Relaxed structures from a DFT study of an In vacancy near the interface of Al2O3 on In0.5Ga0.5As(110)

They can include metastable forms and reference structures, such as a clean host or a free molecule. Learned potentials proposed many of the starting structures, and made any amorphous part.

A periodic cell (Al120As108Ga60H8In47O180, charge -3), relaxed in HSE06:
523
Lattice="11.849 12.4576 0 -11.849 12.4576 0 0.4713 -0.3127 30.4117" pbc="T T T"
As 1.605 4.159 0.167
As -4.491 8.272 0.198
As 1.605 8.26 0.196
As 7.349 8.28 0.19
As 1.636 16.613 0.156
As 1.61 20.733 0.198
As -10.234 12.492 0.316
As 1.62 12.473 0.313
As -4.049 16.616 0.442
Ga 3.078 6.205 0.485
As 7.788 16.627 0.452
Ga 3.077 18.69 0.502
Ga -2.948 6.471 0.722
Ga -2.914 10.036 0.747
Ga 8.93 10.044 0.747
Ga -2.804 14.383 0.68
Ga 9.059 14.416 0.73
Ga -2.968 18.928 0.679
Ga -9.14 10.35 0.845
Ga 2.708 10.316 0.845
As -4.125 12.298 0.831
As 7.74 12.31 0.836
Ga -9.101 14.611 0.889
Ga 2.745 14.583 0.902
H -3.313 12.3 2.113
H 8.565 12.319 2.11
In 0.209 16.617 2.37
In 0.333 4.168 2.512
In -5.792 8.246 2.494
In 0.259 8.212 2.471
In 6.025 8.224 2.477
In -11.701 12.429 2.519
In 0.145 12.379 2.499
In -5.772 16.651 2.505
In 6.106 16.654 2.544
In 0.253 20.722 2.453
As -1.412 6.19 2.597
As 4.402 6.188 2.587
As -7.459 10.292 2.623
As 4.39 10.287 2.621
As -1.37 14.516 2.641
As 4.453 14.596 2.639
As -1.419 18.688 2.568
As 4.426 18.659 2.585
As -1.358 2.103 2.674
As -1.406 10.257 2.653
In -6.038 12.444 2.712
In 5.846 12.416 2.723
As -7.423 14.615 2.653
As -1.41 22.746 2.65
As -4.212 8.247 4.596
As 1.713 8.204 4.646
As 7.61 8.269 4.587
As 1.71 12.407 4.62
As -10.153 12.465 4.645
As -4.214 16.59 4.62
As 1.682 16.6 4.581
As 7.673 16.59 4.619
Ga -2.843 18.668 4.641
As 1.721 20.718 4.625
Ga 3.023 6.047 4.653
Ga -2.876 10.329 4.675
Ga 3.029 10.285 4.704
Ga 8.972 10.347 4.675
Ga -8.823 10.377 4.706
As -4.268 12.425 4.673
As 7.606 12.445 4.679
Ga -2.877 14.502 4.656
Ga 3.047 14.521 4.707
Ga -8.894 14.667 4.712
Ga 3.108 18.649 4.665
Ga -2.743 6.201 4.766
Ga 9.069 14.512 4.783
As 1.467 4.157 4.882
In 0.015 0.154 6.688
As -1.305 2.397 6.715
As -1.293 5.835 6.711
As 4.413 6.18 6.716
In 0.004 8.087 6.665
In 6.013 8.229 6.683
In -5.803 8.275 6.684
As -1.474 10.297 6.705
As 4.448 10.336 6.722
As -7.402 10.352 6.722
In 0.096 12.388 6.686
As -1.489 14.483 6.713
In -5.843 16.577 6.703
In 0.09 16.578 6.666
In 6.079 16.577 6.703
As 4.458 18.643 6.723
As -1.488 18.667 6.716
In 0.082 20.769 6.669
As -1.476 22.872 6.705
In 6.034 12.418 6.771
In -5.847 12.464 6.772
As -7.449 14.517 6.754
As 4.443 14.512 6.753
As 1.49 4.111 8.448
Ga -2.768 6.183 8.65
Ga 2.963 6.058 8.749
As 1.676 8.227 8.717
As -10.163 12.467 8.741
Ga 9.079 14.503 8.656
As 1.683 20.744 8.748
As -4.195 8.249 8.755
As 7.631 8.269 8.76
Ga -2.863 10.342 8.751
Ga 3.034 10.294 8.75
Ga -8.815 10.388 8.752
Ga 8.984 10.36 8.752
As -4.224 12.429 8.826
As 1.693 12.408 8.769
As 7.646 12.448 8.822
Ga -2.861 14.501 8.789
Ga 3.048 14.497 8.807
Ga -8.884 14.639 8.813
As -4.228 16.57 8.787
As 1.678 16.577 8.766
As 7.658 16.569 8.785
Ga -2.865 18.647 8.79
Ga 3.049 18.661 8.753
In 0.194 4.11 10.706
In 0.104 0.004 10.82
As -1.491 2.078 10.826
As -1.482 6.156 10.829
As 4.421 6.179 10.78
In 0.102 8.24 10.803
In 6.017 8.239 10.824
In -5.805 8.259 10.811
As -7.39 10.346 10.78
As -1.504 10.334 10.825
As 4.458 10.341 10.779
In 0.101 12.408 10.848
In 6.044 16.568 10.825
As 4.444 18.645 10.797
In 0.098 20.751 10.834
As -1.504 22.826 10.825
In 6.025 12.438 10.875
In -5.846 12.457 10.889
As -7.447 14.51 10.883
As -1.492 14.498 10.869
As 4.421 14.504 10.891
In -5.839 16.569 10.863
In 0.109 16.567 10.869
As -1.484 18.651 10.874
Ga 3.091 6.176 12.839
Ga 3.141 10.326 12.846
Ga -8.707 10.355 12.846
Ga -2.952 10.365 12.828
Ga 8.896 10.371 12.828
Ga 3.091 18.658 12.844
As 1.728 4.109 12.893
Ga -2.851 6.181 12.886
As -4.256 8.24 12.933
As 7.584 8.246 12.938
As 1.732 8.269 12.873
As -10.121 12.398 12.908
As 1.731 12.382 12.921
Ga -2.891 14.502 12.925
Ga 8.982 14.509 12.877
As 1.748 16.57 12.935
Ga -2.876 18.646 12.933
As 1.735 20.743 12.886
As -4.287 12.46 13
As 7.569 12.468 12.992
Ga -8.758 14.491 12.988
Ga 3.092 14.469 12.991
As -4.266 16.584 12.977
As 7.588 16.584 12.958
As -1.592 10.301 14.849
As -1.594 22.769 14.85
As -1.409 2.077 14.907
In 0.093 8.333 14.907
As -7.288 10.411 14.877
As 4.563 10.411 14.875
In -0.013 12.357 14.864
In 11.838 12.37 14.851
As -1.402 14.528 14.924
In 0.087 20.804 14.919
In 0.185 4.124 14.985
As -1.432 6.189 14.96
As 4.35 6.182 14.971
In -5.859 8.234 15.019
In 5.982 8.229 15.027
In 0.18 16.583 15.016
In 5.97 16.561 15.037
As 4.356 18.643 14.967
As -1.429 18.652 14.977
As -7.417 14.466 15.147
As 4.438 14.467 15.139
In -5.889 16.561 15.062
In -5.624 12.47 15.3
In 6.233 12.466 15.289
Ga 2.59 6.459 16.695
Ga -8.847 10.311 16.737
Ga 3.005 10.303 16.735
Ga 2.597 18.92 16.692
Ga -2.913 10.291 16.927
Ga 8.934 10.293 16.929
As -10.259 12.373 16.928
As 1.6 12.372 16.925
As -3.984 16.36 16.933
As 7.86 16.365 16.922
Ga -2.849 6.076 16.965
Ga -9.06 14.49 17.017
Ga 2.795 14.489 17.012
Ga -2.851 18.531 16.981
As 1.351 8.488 17.135
As 1.355 20.945 17.14
As -4.291 8.105 17.166
As 7.558 8.105 17.169
Ga -2.364 14.331 17.186
Ga 9.474 14.337 17.162
As 1.453 4.252 17.314
As 1.465 16.713 17.323
As -4.034 12.475 17.438
As 7.812 12.478 17.435
H -7.906 10.404 18.016
H 3.944 10.402 18.016
H -4.73 16.454 18.246
H 7.112 16.457 18.234
O 3.568 6.634 18.337
O -1.52 9.97 18.303
O 3.574 19.092 18.334
O -1.521 22.423 18.303
O -1.138 2.748 18.42
O -1.124 15.221 18.427
O -1.909 5.518 18.837
O -1.905 17.981 18.845
O -8.46 13.906 18.908
O 3.392 13.909 18.904
Al -0.596 4.351 19.002
Al -0.581 16.825 19.023
O -1.401 12.887 19.111
O 10.437 12.876 19.127
O 4.978 16.517 19.149
Al -0.857 11.313 19.225
Al 10.993 11.308 19.226
O -6.877 16.517 19.15
Al -9.756 12.595 19.29
Al 2.096 12.598 19.288
Al 3.778 5.279 19.41
Al 3.785 17.737 19.407
Al 3.859 7.847 19.575
Al -4.807 8.437 19.619
Al 7.038 8.439 19.621
O -6.685 9.024 19.588
O 5.162 9.024 19.589
Al 3.862 20.304 19.574
Al -2.11 9.091 19.741
O -3.801 9.863 19.701
O 8.046 9.864 19.7
O 0.802 11.164 19.742
Al -2.113 21.547 19.742
O 0.802 23.615 19.743
O -3.085 7.648 19.881
O -3.091 20.106 19.885
Al -0.717 1.781 19.95
Al -0.709 14.244 19.95
Al -7.838 15.134 20.002
Al 4.017 15.134 20
O -5.58 11.562 20.079
O 6.269 11.562 20.078
O 2.778 4.074 20.244
O 2.782 16.534 20.241
O 1.089 1.351 20.273
Al -2.846 6.012 20.251
Al -6.992 10.61 20.34
Al 4.857 10.611 20.339
O -8.644 11.281 20.267
O 3.205 11.286 20.266
O 1.094 13.813 20.272
Al -2.852 18.471 20.254
O 2.311 8.378 20.362
O -5.919 14.753 20.43
O 5.935 14.752 20.427
Al -5.622 16.471 20.408
Al 6.233 16.47 20.407
O 2.31 20.828 20.36
O -4.503 5.375 20.543
O 0.764 5.738 20.465
O 4.52 6.498 20.521
O -4.507 17.832 20.544
O 0.753 18.185 20.454
O 4.525 18.954 20.518
Al 1.899 10.111 20.554
Al 1.9 22.563 20.554
O -0.922 3.594 20.693
O -0.559 8.528 20.689
O -0.918 16.052 20.702
O -0.561 20.98 20.688
O -1.781 10.709 20.785
O 10.067 10.701 20.787
Al -3.745 11.192 20.774
Al 8.108 11.191 20.776
Al -5.535 13.127 20.773
Al 6.317 13.127 20.772
Al 0.81 7.408 20.935
Al 0.807 19.859 20.927
O -3.809 12.973 21.132
O 8.042 12.972 21.137
O -5.155 7.941 21.396
O 6.69 7.942 21.398
Al 1.667 4.621 21.504
Al 1.668 17.077 21.5
Al 5.927 6.319 21.611
Al 5.932 18.775 21.608
O -1.18 13.666 21.712
O 10.668 13.67 21.719
O -8.315 14.593 21.687
O 3.54 14.595 21.684
Al 1.838 1.785 21.797
Al 1.845 14.242 21.797
O -2.008 5.917 21.87
O -6.413 16.961 21.926
O 5.44 16.959 21.924
O -2.012 18.374 21.871
Al -0.665 9.931 21.988
Al -0.663 22.387 21.987
O -6.873 10.181 22.114
O 4.975 10.184 22.114
O -6.616 12.864 22.084
O 5.237 12.866 22.085
Al -1.613 4.182 22.229
O 1.195 9.954 22.167
Al -2.838 13.861 22.244
Al 9.01 13.863 22.25
Al -1.618 16.64 22.231
O 1.196 22.406 22.167
O -4.094 10.477 22.404
O 7.754 10.477 22.405
O 1.124 3.203 22.521
O 1.13 15.66 22.521
Al -5.396 9.25 22.553
Al 6.451 9.251 22.555
O -3.099 15.595 22.611
O 8.751 15.597 22.614
O 2.622 5.429 22.746
O 0.578 7.097 22.747
O 2.624 17.887 22.739
O 0.577 19.546 22.739
Al -1.212 7.14 23.013
O -10.443 12.96 22.971
O 1.409 12.96 22.97
Al -7.038 14.421 23.005
Al 4.816 14.422 23.005
Al -1.212 19.597 23.008
Al -0.386 12.875 23.07
Al 11.46 12.875 23.076
O 5.189 6.589 23.181
O -1.427 8.869 23.197
Al -7.097 11.601 23.248
Al 4.755 11.604 23.248
O 5.191 19.046 23.177
O -1.425 21.325 23.195
O -0.808 11.233 23.3
O 11.042 11.232 23.299
Al 4.321 17.482 23.348
Al 4.318 5.024 23.352
O -0.717 4.376 23.729
Al 1.966 9.66 23.734
O -2.905 12.887 23.721
O 8.946 12.887 23.726
O -0.715 16.833 23.725
Al 1.967 22.117 23.735
O 2.893 8.179 23.845
O 2.894 20.634 23.841
Al 1.964 6.617 23.936
O -5.402 14.418 23.889
O 6.45 14.419 23.892
Al 1.966 19.073 23.931
Al -3.894 11.382 23.957
Al 7.957 11.382 23.957
O -8.646 10.895 24.147
O 3.202 10.898 24.147
Al -4.252 15.748 24.114
Al 7.599 15.751 24.118
O -7.573 15.868 24.055
O 4.276 15.868 24.052
O -5.712 8.723 24.184
O 6.134 8.725 24.186
O -5.592 11.686 24.187
O 6.259 11.687 24.19
O -7.766 13.183 24.165
O 4.085 13.186 24.163
Al 0.467 2.988 24.313
Al 0.468 15.445 24.308
O -0.667 1.551 24.39
Al 4.525 7.642 24.416
O -0.667 14.009 24.383
Al 4.527 20.1 24.411
Al -9.511 13.02 24.498
Al 2.341 13.017 24.496
O -1.724 6.697 24.63
Al -1.131 10.034 24.603
O -1.723 19.155 24.625
Al -1.131 22.49 24.602
O -4.913 17.204 24.653
O 6.93 17.203 24.659
O 3.597 6.024 24.922
O 0.695 9.682 24.921
O 3.598 18.48 24.918
O 0.695 22.134 24.919
O 2.064 2.238 24.956
O -2.982 10.274 24.957
O 8.866 10.271 24.956
O 2.064 14.694 24.958
Al -2.346 13.732 25.237
Al 9.502 13.734 25.244
Al -0.611 5.327 25.276
Al -5.851 13.115 25.279
Al 6.003 13.116 25.283
Al -0.611 17.786 25.27
O 0.906 6.394 25.405
O -3.03 15.368 25.352
O 8.819 15.371 25.358
O 0.907 18.85 25.4
Al -8.161 15.246 25.589
Al 3.691 15.244 25.586
O 0.251 3.837 25.87
Al -5.294 8.498 25.903
Al 6.554 8.5 25.904
O 0.249 16.294 25.864
Al -8.527 11.047 25.994
Al 3.325 11.044 25.993
O -4.129 12.922 25.958
O 7.722 12.923 25.963
O -4.32 7.004 26.073
O -7.025 8.164 26.126
O 4.823 8.168 26.131
O -9.808 12.261 26.051
O 2.048 12.263 26.053
O -4.321 19.462 26.069
Al -2.571 7.022 26.165
Al -2.571 19.482 26.159
O -6.907 11.47 26.294
O 4.941 11.473 26.297
O -6.835 14.259 26.334
O 5.015 14.259 26.336
Al -4.996 17.76 26.284
Al 6.853 17.76 26.29
O -1.076 10.319 26.37
O -1.076 22.772 26.367
O 2.986 3.985 26.748
Al 3.775 5.608 26.656
O 2.988 16.443 26.744
Al 3.777 18.067 26.65
O -1.652 5.637 26.766
O 2.524 9.716 26.825
Al 0.652 9.95 26.777
Al -2.861 10.096 26.785
Al 8.989 10.096 26.784
O -1.651 18.096 26.761
O 2.525 22.17 26.82
Al 0.652 22.406 26.775
O -4.709 9.814 26.913
O 7.141 9.815 26.914
O -1.764 13.873 26.882
O 10.081 13.875 26.891
O 5.372 5.429 27.061
O 5.37 17.891 27.066
Al 1.177 19.278 27.149
Al 1.177 6.822 27.154
Al -2.863 15.504 27.157
Al 8.986 15.507 27.165
Al 1.317 3.667 27.287
O -2.395 8.369 27.278
Al 1.319 16.125 27.275
O -2.396 20.824 27.276
O 2.896 6.968 27.431
O 2.896 19.424 27.43
Al 3.736 8.569 27.522
O -4.116 16.761 27.479
O 7.73 16.762 27.485
Al 3.737 21.025 27.513
O 0.297 8.283 27.58
O 0.296 20.735 27.58
Al -6.084 10.735 27.678
Al 5.767 10.737 27.681
Al -3.921 12.798 27.724
Al 7.935 12.801 27.731
O 0.942 1.965 27.829
O 0.944 14.427 27.828
Al -10.093 12.763 27.872
Al 1.76 12.767 27.863
O 0.737 17.732 27.95
O 0.736 5.277 27.953
O 0.496 11.449 27.963
O -2.773 11.465 27.97
O 9.079 11.462 27.971
O 0.499 23.894 27.962
Al -6.883 13.664 28.081
Al 4.969 13.666 28.084
O -8.437 12.977 28.217
O 3.41 12.988 28.229
Al -0.766 1.847 28.261
O -1.442 3.503 28.315
O -5.558 12.333 28.287
O 6.292 12.335 28.288
Al -0.765 14.306 28.25
O -3.805 14.446 28.27
O 8.039 14.449 28.275
O -1.441 15.96 28.308
Al -0.997 5.209 28.366
Al -0.997 17.665 28.355
O -7.101 9.584 28.458
O 4.75 9.587 28.462
Al -1.186 8.254 28.629
Al -1.188 20.711 28.626
Al -1.129 11.478 28.794
Al 10.724 11.477 28.798
Al -4.891 15.776 28.86
Al 6.956 15.777 28.87
O -6.412 15.028 29.006
O 5.432 15.03 29.012
O -1.342 6.612 29.344
O -1.343 19.064 29.342
O -1.276 9.814 29.485
O 10.703 13.147 29.498
O -1.155 13.157 29.497
O -1.277 22.267 29.487
H 4.603 5.926 29.723
H 4.605 18.379 29.744
